Computed values

1. diamond cubic Si (Fd-3m, no. 227), hydrogen–palladium defect pair (H_i–Pd_Si), charge 0, spin 1/2, about C1 symmetry, nucleus: Si with 4 Si at 2.34 to 2.36 Å, 5.97 Å from the atom with the most spin: DD-PBE0 on HSE06 geometries Voronoi spin population of the atom 0.035 electrons